Calculations on the Hf-Zr-Ti-Al compound HfZr2Ti3Al6 (C2/m, #12) with LDA (remark: doubtful: it includes the strain energy of another functional's geometry) yield an energy of mixing ΔE_mix (reference states: HfTiAl2 and ZrTiAl2, both in space group P4/mmm) of 0.150 meV/atom.